non-crystalline Ga-Zn oxide of metal composition Ga:Zn = 1:5, O atom (neighbours Ga at 1.92 Å (which has 5 O), Zn at 1.95 Å (4 O), Zn at 2.02 Å (4 O), Zn at 2.15 Å (5 O)), defect-free, quenched sample 1 by HSE06 ΔSCF on r2SCAN geometries (remark: not checked against measurements; a learned potential made the glass) → core-level O 1s binding-energy shift (relative to its element's mean in the defect-free film) 0.13 eV
wurtzite ZnO with Be on 8.33% of the cation sites, (0001) film at +2% biaxial strain, one quasi-random Zn44Be4O48 cell by PBEsol (remark: not checked against measurements) → electromechanical coupling kt² 10.7 %
chlorine substituting for oxygen in amorphous indium gallium oxide with In:Ga = 3:1, at an O site originally bonded to In at 2.06 Å, In at 2.07 Å, In at 2.10 Å by HSE06 (relaxed in HSE06) (remark: a learned potential made the glass; not checked against measurements; one site in one model) → reaction energy of filling the O vacancy (negative if favourable) (from ½Cl2, charge +2 when empty and +1 when filled, Fermi level at the conduction band minimum) -1.14 eV
nitrided SiO$_{2}$ film on the Si(110) substrate, Si atom (bonded to 4 O at 1.59 to 1.62 Å; 6.0 Å into the amorphous SiO2 from the interface) in a stack by PBEsol ΔSCF on HSE06 geometries (remark: atoms' shifts narrowly missed their lab check; one small model of the interface; the frozen core made Si's shifts 12% too large in test molecules; includes this model's interface dipole) → core-level Si 2p binding-energy shift (relative to the mean line inside the Si) 3.60 eV, initial-state part of the Si 2p shift (relative to the mean line inside the Si) 1.26 eV, final-state (screening) part of the Si 2p shift (relative to the mean line inside the Si) 2.34 eV
amorphous 3:1:2 indium-gallium-zinc oxide, O atom (of a hydroxyl; neighbours Zn at 2.05 Å (which has 4 O), In at 2.39 Å (4 O), In at 2.64 Å (6 O); H at 0.977 Å; 0.98 Å from the defect) at interstitial H (charge -1; as a hydroxyl; nearest metals Zn at 2.3 Å, Zn at 2.5 Å, In at 2.6 Å, In at 2.6 Å and In at 2.9 Å) by LAK on r2SCAN geometries (remark: such values missed their lab check; a learned potential made the glass; it may ionize in a larger cell; metals trap two of the electrons, and in HSE06 such forms are almost never as stable as charge +1) → quadrupole coupling C_Q of ¹⁷O -5.99 MHz, field-gradient asymmetry η 0.63
vapor-phase conversion of AlF$_{3}$ and BH$_{3}$ into AlHF$_{2}$ and BH$_{2}$F by exchange of ligands by ωB97X-D3(BJ) → Al-F distance (reacting bond in the first reactant) 1.64 Å, Al-F Mayer bond order (reacting bond in the first reactant) 1.15, Hirshfeld charge on the Al in the first reactant 0.86 e, B-H distance (reacting bond in the second reactant) 1.20 Å, B-H Mayer bond order (reacting bond in the second reactant) 0.98, Hirshfeld charge on the B in the second reactant 0.18 e
gas-phase dissociation ReO2Me⁺ → Re(O)Me + O⁺ by ωB97M-V//ωB97X-D3(BJ) (remark: not checked against measurements) → dissociation energy at 0 K 11.41 eV
clean (100)-oriented tungsten surface, one impact of a neutral 15 eV He atom, incident along the normal, on a line that passes 0.46 Å from W at the top and 1.80 Å from W 1.5 Å below the top, slab at 0 K, depths below the host's highest atom, negative above it by r2SCAN molecular dynamics (remark: one trajectory, not a mean) → depth of the projectile (at 0.5 fs) -3.47 Å, depth of the projectile (at 2.9 fs) -2.82 Å, depth of the projectile (at 5.3 fs) -2.17 Å, depth of the projectile (at 7.8 fs) -1.52 Å, depth of the projectile (at 10.5 fs) -1.00 Å, depth of the projectile (at 11.9 fs) -1.02 Å